Task: estimate the r2SCAN+rVV10 result for an unsupported (010) nanosheet comprising 6 cationic layers of m-Hf₀.₅Zr₀.₅O₂ (P21/c) (Hf and Zr in alternate planes, at -3% biaxial strain, bare) (remark: not checked against measurements).
Answer: interlayer spacing between cation layers 1 and 2 (numbered from the surface with the higher vacuum level) 2.466 angstrom, interlayer spacing between cation layers 2 and 3 (numbered from the surface with the higher vacuum level) 2.716 angstrom, interlayer spacing between cation layers 3 and 4 (numbered from the surface with the higher vacuum level) 2.645 angstrom, interlayer spacing between cation layers 4 and 5 (numbered from the surface with the higher vacuum level) 2.712 angstrom and interlayer spacing between cation layers 5 and 6 (numbered from the surface with the higher vacuum level) 2.473 angstrom

Q: What does r2SCAN+rVV10 give for an unsupported (100) nanosheet comprising 6 cationic layers of m-HfO₂ (P21/c) (2×1 cell, bare) (remark: not checked against measurements)?
A: The d_1,2 (cation layers numbered from the surface, mean of both surfaces) is 2.189 angstrom, the d_2,3 (cation layers numbered from the surface, mean of both surfaces) is 2.786 angstrom and the d_3,4 (cation layers numbered from the surface, mean of both surfaces) is 2.233 angstrom.

Task: estimate the r2SCAN+rVV10 result for an unsupported (010) nanosheet comprising 4 cationic layers of antipolar Pbca-ZrO₂ (indexed on a 10.1 × 5.3 × 5.1 Å cell, bare) (remark: not checked against measurements).
Answer: d_1,2 (cation layers numbered from the surface, mean of both surfaces) 2.514 angstrom and d_2,3 (cation layers numbered from the surface, mean of both surfaces) 2.659 angstrom

Q: What does r2SCAN+rVV10 give for a (2̄01) slab in vacuum with 2 cation layers cleaved from bulk θ-Al₂O₃ (space group C2/m) (indexed on a 11.8 × 2.9 × 5.6 Å cell, bare) (remark: not checked against measurements; the film left that phase as it relaxed, and what it became depends on the search)?
A: The interlayer spacing between cation layers 1 and 2 (numbered from the surface with the higher vacuum level) is 1.446 angstrom.

Q: What does r2SCAN+rVV10 give for a freestanding rutile-type TiO₂ (P42/mnm) nanosheet with (110) faces and a thickness of 4 cation layers (2×1 cell, with 2 × (O replaced by NH) on each face per 38 Å² cell) (remark: not checked against measurements)?
A: The d_1,2 (cation layers numbered from the surface, mean of both surfaces) is 3.213 angstrom and the d_2,3 (cation layers numbered from the surface, mean of both surfaces) is 3.275 angstrom.

Task: estimate the r2SCAN+rVV10 result for a (101̄0) slab in vacuum with 6 cation layers cleaved from bulk wurtzite AlN (space group P6_3mc) (3×2 cell, bare) (remark: not checked against measurements).
Answer: d_1,2 (cation layers numbered from the surface, mean of both surfaces) 2.614 angstrom, d_2,3 (cation layers numbered from the surface, mean of both surfaces) 2.675 angstrom and d_3,4 (cation layers numbered from the surface, mean of both surfaces) 2.682 angstrom

Task: estimate the r2SCAN+rVV10 result for a freestanding rutile-type SnO₂ (P42/mnm) nanosheet with (110) faces and a thickness of 4 cation layers (at -2% biaxial strain, bare) (remark: not checked against measurements).
Answer: d_1,2 (cation layers numbered from the surface, mean of both surfaces) 3.413 angstrom and d_2,3 (cation layers numbered from the surface, mean of both surfaces) 3.389 angstrom

Task: estimate the r2SCAN+rVV10 result for a (101̄0) slab in vacuum with 5 cation layers cleaved from bulk wurtzite ZnO (space group P6_3mc) (bare) (remark: not checked against measurements).
Answer: d_1,2 (cation layers numbered from the surface, mean of both surfaces) 2.702 angstrom and d_2,3 (cation layers numbered from the surface, mean of both surfaces) 2.780 angstrom